DFT results

With r2SCAN, we obtain for sulfur at a substitutional site neighboring fluorine in an interstitial position (S<sub>Si</sub>–F<sub>i</sub>) in Si (charge +1, C1 symmetry, atom: the defect's F, with 1 Si as neighbours) a single-atom spring constant k<sub>max</sub> along the stiffest direction with all other atoms clamped of 31.9 eV/Å², an on-site IFC (intermediate axis, other atoms fixed) of 1.01 eV/Å² and a smallest eigenvalue of the on-site force-constant matrix with all other atoms held fixed of 0.73 eV/Å². Calculations on gaseous RhMe⁻ (anion of: methylrhodium) with ωB97M-V//ωB97X-D3(BJ) yield a multiplicity of the electronic ground state of 2. With r²SCAN+rVV10, we obtain for dichlorobis(cyclopentadienyl)hafnium adsorbed on a full inhibitor layer of aniline (bound by aniline + OH* → C6H6N* + H2O; 4.2 per nm²) on amorphous HfO<sub>2</sub> with 6.7 OH/nm² (1.19 nm² of surface per supercell) (remark: not checked against measurements; one patch of a glass that a learned potential made) an adsorption energy for molecular (undissociated) adsorption, negative if favourable of -0.74 eV. Calculations on SrAu2In2 (Pnma) (r2SCAN structure, axes b < a < c) with HSE06 + Boltzmann transport with a constant mean free path (remark: the same calculation in r2SCAN missed its lab check) yield a normal Hall coefficient at 295 K (low field along a, negative for n-type conduction) of 0.282 ×10⁻¹⁰ m³/C, an ordinary R<sub>H</sub> at 295 K (H ∥ b, low-field limit, negative if electron-like) of -1.72 ×10⁻¹⁰ m³/C, a low-field ordinary Hall coeff. (295 K, B ∥ c, n-type negative) of 1.26 ×10⁻¹⁰ m³/C and a directional mean of the ordinary Hall coefficient for ω<sub>cτ</sub> ≪ 1 at 295 K (R<sub>H</sub> < 0 for electrons) of -0.061 ×10⁻¹⁰ m³/C. With r2SCAN, we obtain for interstitial Li in HfZrO4 (P-1) (an ordered alloy) a distance between Li and its nearest neighbor O in the 0 charge state of 1.83 Å. Calculations on gaseous SiF(OiPr) (name: fluoro(isopropoxo)silicon) with ωB97M-V//ωB97X-D3(BJ) (remark: not checked against measurements; the ion is at best metastable) yield an adiabatic electron affinity of -0.10 eV. Calculations on an O atom (bonded to 3 Ga; to 2 Ga and 1 Zn without the defect; 1.89 Å from the defect) at an O vacancy (charge +2; the missing O was bonded to 1 In and 2 Ga; nearest metals Ga at 1.9 Å, Ga at 2.0 Å, In at 2.6 Å, In at 3.0 Å and Zn at 3.5 Å) in low-density a-InGaZnO<sub>4</sub> model with ρ = 5.24 g·cm⁻³ with LAK on r²SCAN geometries (remark: such values missed their lab check; a learned potential made the glass) yield a ¹⁷O QCC (C_Q) of 5.28 MHz. With HSE06, we obtain for Pca2₁ Hf<sub>0.5</sub>Zr<sub>0.5</sub>O<sub>2</sub> with 9.38% Mg on cation sites, compensated by vacancies on 4.69% of O sites (0 GPa, Zr<sub>15</sub>Hf<sub>14</sub>Mg<sub>3</sub>O<sub>61</sub> quasirandom supercell, single configuration) (remark: not checked against measurements) a Hill bulk modulus, B<sub>H</sub> of 187 GPa and a Hill average of the shear modulus, μ<sub>H</sub> of 83 GPa.